[GGA-PBEsol] Mg2CrMoO8 [Amm2]: orientationally averaged effective hole mass (harmonic average) = 2.471 m_e
[revPBE] Mg2HgTe3 [I-4m2]: orientationally averaged effective hole mass (harmonic average) = 0.288 m_e
[GGA-PBE] BaSrTiPbO6 [Pmm2], +2.4% equibiaxial strain in (001) (remark: doubtful): orientationally averaged effective hole mass (harmonic average) = 1.330 m_e
[GGA-PBE] Ca2PbSnO6 [I4/m] (remark: doubtful): orientationally averaged effective hole mass (harmonic average) = 2.085 m_e
[GGA-PBE] TaNb2VO10 [P-4], -1.2% equibiaxial strain in (001): orientationally averaged effective hole mass (harmonic average) = 1.821 m_e
[GGA-PBEsol] ordered In0.75Ga0.25S, sheet, under an in-plane biaxial strain of +0.5% (remark: doubtful): orientationally averaged effective hole mass (harmonic average) = 5.715 m_e
[GLLB-SC] BeCd2PbSe4 [Pmm2]: orientationally averaged effective hole mass (harmonic average) = 0.489 m_e
[r²SCAN] SnSi3C4 [P-43m], +1.6% uniaxial strain along [111], other dimensions held: orientationally averaged effective hole mass (harmonic average) = 0.590 m_e, strain energy per atom = 4.256 meV atom⁻¹, uniaxial stress σ (positive in tension) = 7.261 GPa